the gas-phase oxidative addition MoCp2 + SiH4 → MoH(SiH3)Cp2 was studied in PW6B95-D3(BJ)//ωB97X-D3(BJ) (remark: the same calculation in ωB97M-V missed its lab check on transition metals' reaction enthalpies), where its Δ$_r$H(298 K) equals -146.1 kJ/mol.
Within PBE0-D3(BJ), gaseous Be(OiPr)2 is found to have a R(Be-O), central atom-ligand of 1.415 Å, an IAO partial charge of the central Be atom of 1.65 e and a Q$_{Bader}$ of the central Be of 1.72 e.
a neutral Cd atom interacting with a neutral Te atom in vacuum (lowest-lying state found, measured from the free-atom dissociation limit) was studied in scalar-relativistic CCSD(T) (remark: not checked against measurements; less sure, as one determinant describes the pair poorly), where its interaction potential at an internuclear distance of 0.8 Å equals 709.6 eV and its interaction potential at an internuclear distance of 0.9 Å equals 454.3 eV.
gaseous GaO(OH)⁻ (doublet, anion of: hydroxooxogallium) was studied in ωB97X-D3(BJ), where its zero-point energy equals 0.399 eV.
the gas-phase ion-pair formation e⁻ + Si(OH)2(OEt) → Si(OH)(OEt)⁺ + OH⁻ + e⁻ was studied in ωB97M-V//ωB97X-D3(BJ) (remark: not checked against measurements), where its 0 K thermochemical threshold energy equals 10.20 eV.
Within DD-RSH-CAM, interstitial W in monoclinic ZrO2 [P21/c] is found to have a minimum W–O interatomic distance in charge state +6 of 1.85 Å, a minimum W–O interatomic distance in charge state +5 of 1.89 Å, a minimum W–O interatomic distance in charge state +3 of 2.04 Å, a minimum W–O interatomic distance in charge state +2 of 2.06 Å, a minimum W–O interatomic distance in charge state +1 of 2.10 Å and a minimum W–O interatomic distance in charge state 0 of 2.10 Å.
Within optB88-vdW//rev-vdW-DF2, NH$_2$(a) → NH(a) + H(a) on the Rh(211) facet (remark: not checked against measurements) is found to have an energy of reaction with all species adsorbed separately of 0.25 eV.
RuO4 adsorbed on a full inhibitor layer of aniline (bound by aniline → C6H6N* + ½ H2; 5.4 per nm²), less one molecule per cell, on bare Cu(111) slab (1.48 nm² supercell, gas pressure 10 Pa) was studied in transition-state theory on r²SCAN+rVV10 (remark: not checked against measurements; it binds more strongly between the inhibitors; the adsorbed precursor is ionized, so this holds only at about one per cell; with estimated vibrations), where its lg θ$_{eq}$ for molecular adsorption at 250 °C, with no reactions considered equals -5.6.
Within ωB97M-V/SMD//B3LYP-D4 with no outer waters, [Fe(H$_3$SiO$_4$)(H$_2$O)$_5$]⁺ in aqueous solution (octahedral, quintet, ligand bound by 1 O, protonated at O ×3; ligand, in any protonation state: silicate) is found to have an IAO net charge q(Fe) of 1.42 e, a sum of IAO partial charges over the atoms of the H$_3$SiO$_4$ ligand of -0.72 e, an average H2O ligand charge (IAO) of 0.06 e, a q$_{IAO}$(most positive H) of 0.432 e and a spin population at the Fe center of 3.78.
a Si dangling bond (backed by three C) near the interface of SiO2 on 4H-SiC(1-100) (0.3 Å into the 4H-SiC from interface 2, total charge 0, reaction: Si• + H2 → Si-H + H) was studied in LC-ωPBE + transition-state theory with a kT/h prefactor (remark: one path at one site in one model; the same calculation in HSE06 missed its lab check), where its log10 of the ZPE-corrected forward rate constant in s⁻¹ at 125 °C equals 5.2 and its log10 of the ZPE-corrected forward rate constant in s⁻¹ at 400 °C equals 8.6.
Ru on Al's site in Ni2Al3 [P-3m1] (the 1a Al site) was studied in r2SCAN (remark: it's magnetic in only some functionals), where its relaxation volume V$_{rel}$ calculated with a supercell of 180 lattice sites equals 2.6 Å^3, its shortest defect–Ni distance equals 2.46 Å, its net atomic charge of the Ru defect atom from Bader analysis equals -0.44 e and its Ru defect site moment along the supercell's total magnetic moment equals 1.37 Bohr magnetons.
Within RPBE//rev-vdW-DF2, the dissociation of adsorbed Al(N(CH$_3$)$_2$)F$_2$ into adsorbed AlF$_2$ and adsorbed N(CH$_3$)$_2$ on Al/Co-terminated CoAl(110) is found to have an E$_a$ from the adsorbed reactant of 0.82 eV and an apparent activation energy relative to the gas-phase reactant of -0.28 eV.
The reaction Si-H + H2S → Si-SH + H2 of one molecule with one Si-H bond in hydrogenated amorphous silicon carbonitride (SiCN:H) with 39% H (modelled as Si36N22C28H54) (at one 1.5 Å bond picked for a low transition state, with the attacked Si bonded to 2 H, 1 N and 1 C, and the leaving H to 1 Si, before the molecule comes) was studied in r²SCAN+rVV10 (remark: the glass is a bond-switching model), where its Bader charge on the attacked Si atom equals 2.79 e and its Bader charge of the leaving hydrogen equals -0.68 e.
Within rev-vdW-DF2, the reaction Mo((CH3)3CN)2(N(CH3)2)2(g) + 6 H2(g) → Mo(s) + 2 CH3NCH2(g) + N2(g) + 8 CH4(g) (remark: this method missed its lab check, putting depositions too far uphill) is found to have an electronic reaction energy ΔE$_r$ of -2.62 eV, a free energy of reaction, ΔG$_r$, at 200 °C and a partial pressure of 1 bar for each gas of -5.50 eV, a free energy of reaction, ΔG$_r$, at 300 °C and a partial pressure of 1 bar for each gas of -6.17 eV and a free energy of reaction, ΔG$_r$, at 400 °C and a partial pressure of 1 bar for each gas of -6.81 eV.
An O atom (bonded to 2 In and 1 Ga; 3.17 Å from the defect) at interstitial H (charge -1; as a hydroxyl; nearest metals Zn at 2.5 Å, In at 2.5 Å, In at 2.6 Å, Zn at 2.6 Å and In at 3.6 Å) in amorphous InGaZnO4 of low density (5.24 g/cm³) was studied in LAK on r²SCAN geometries (remark: such values missed their lab check; a learned potential made the glass; metals trap two of the electrons, and in HSE06 such forms are almost never as stable as charge +1; includes a lasting rearrangement of the glass), where its C_Q(¹⁷O) equals 4.42 MHz.
An H atom (of a hydroxyl; nearest O at 1.007 and 1.65 Å; its O has In at 2.24 Å (which has 6 O), In at 2.27 Å (6 O), In at 2.33 Å (6 O)) at interstitial H (charge +1; as a hydroxyl; nearest metals Zn at 2.2 Å, In at 2.5 Å, In at 2.5 Å, Zn at 2.7 Å and In at 2.8 Å) in amorphous In-Zn oxide (In:Zn = 5:1) was studied in LAK on r²SCAN geometries (remark: such values missed their lab check, which had only other elements; a learned potential made the glass), where its ²H QCC (C_Q) equals 0.172 MHz and its quadrupolar asymmetry parameter η$_Q$ equals 0.13.
Within PBE0-D3(BJ)/SMD//B3LYP-D4, the wet-chemical oxidation of the Si-C bond in a SiOCH low-k dielectric (Si(OSiH$_3$)$_3$-CH$_3$ cluster) by aqueous H$_2$SO$_5$ (3 further explicit waters, etchant at 1 mol/L, its parts already together, an alternative to the lowest path found, one-step oxidation) (remark: this method missed its lab check) is found to have a Gibbs energy of activation at 25 °C taken as the largest increase from the reactants or any preceding minimum of 166.6 kJ/mol.
Within r²SCAN+rVV10, the etch step (*O)3Si(OH) + H3PO4(g) → (*O)2Si(OH)(OPO(OH)2) + *OH (H3PO4 breaking the Si-O back bond) on α-cristobalite SiO$_2$(101) surface with 4.9 single silanols/nm² (1.63 nm² slab model) is found to have a zero-point energy term ΔZPE in the reaction barrier from the adsorbed state of -0.01 eV, a ZPE correction to the transition-state energy relative to the separated reactants of 0.06 eV, a ΔZPE_ads (before reaction) of 0.07 eV and a ZPE correction to the reaction energy (separated reactants → product) of 0.07 eV.
Within RPBE + transition-state theory with r²SCAN vibrations, the Al-Ca compound Al$_4$Ca [I4/mmm] (Ca excess of 0.2 at.%) (remark: the same calculation in r2SCAN missed its lab check on diffusion in compounds; a lower path may exist) is found to have an E$_a$(Al, ∥ c, 300 °C) for net transport, non-tracer of 0.44 eV, a log₁₀ of the c-axis Al diffusivity for net mass transport (not the tracer diffusivity) in cm²/s at 100 °C of -9.5, a log₁₀ of the c-axis Al diffusivity for net mass transport (not the tracer diffusivity) in cm²/s at 300 °C of -7.4 and a log₁₀ of the c-axis Al diffusivity for net mass transport (not the tracer diffusivity) in cm²/s at 400 °C of -6.8.
anatase TiO$_2$:Dy (2 Dy replacing Ti, 1 O vacancy, 16-formula-unit cell) (most stable configuration found, fully relaxed cell, P1 symmetry) was studied in r²SCAN+rVV10 (remark: not checked against measurements; the anatase cell is probably only metastable), where its shortest lattice parameter equals 3.805 Å, its second-longest unit-cell edge equals 3.807 Å, its largest lattice constant equals 9.918 Å, its cell volume divided by the number of formula units equals 35.92 Å^3 and its maximum ionic displacement relative to the ideal sites equals 0.58 Å.
Within r²SCAN-D4//ωB97X-D3(BJ), the C$_2$F$_4$ + F channel of gas-phase C$_2$F$_5$ dissociation (parent molecule: pentafluoroethyl radical) (remark: not checked against measurements) is found to have a bond cleavage energy at 0 K of 3.34 eV.
An Os interstitial defect in Si-I (most stable geometry for each charge state) was studied in DD-r²SCAN, where its relaxation volume at charge +1, Fermi level at the top of the valence band equals 1.7 Å^3, its defect relaxation volume in charge state +1 at E$_F$ = E$_{CBM}$ equals -1.0 Å^3, its (dE_f/dε_∥)_min over orientations, (001) biaxial strain, tension positive, q = +1, E$_F$ = E$_{VBM}$ equals -29 meV/%, its upper bound over defect orientations of the formation energy change per unit tensile biaxial strain in the (001) plane, charge +1, Fermi level at VBM equals 17 meV/%, its dE_f/dε for uniaxial stress ∥ [110] (ε > 0 in tension, q = +1, E$_F$ = E$_{VBM}$, min. over orientations) equals -14 meV/% and its maximum strain derivative of the defect formation energy over orientations, uniaxial tension along [110], charge state +1, Fermi level at the VBM equals 8 meV/%.
Within r²SCAN-D4//ωB97X-D3(BJ), electron-impact cracking of Fe(C$_2$H$_4$)(CO)$_3$ gas to Fe(C$_2$H$_4$)(CO)$_2$⁺ + CO + 2e⁻ (remark: not checked against measurements; a ground state's spin is unsure) is found to have a 0 K thermochemical threshold energy of 8.77 eV.
Within unimolecular rate theory on ωB97M-V//PBE0-D3(BJ), gaseous MoO2I2 (10 Pa in 100 Pa N$_2$) (remark: this method missed its lab check on main-group rates) is found to have a log10 of the upper limit to the total single-step unimolecular decomposition rate in s⁻¹ at 100 °C of -19.9, a log10 of the upper limit to the total single-step unimolecular decomposition rate in s⁻¹ at 200 °C of -12.8, a log10 of the upper limit to the total single-step unimolecular decomposition rate in s⁻¹ at 300 °C of -8.4, a log10 of the upper limit to the total single-step unimolecular decomposition rate in s⁻¹ at 400 °C of -5.3 and a lower-limit temperature for total one-step unimolecular decomposition at 0.01 s⁻¹ of 565 °C.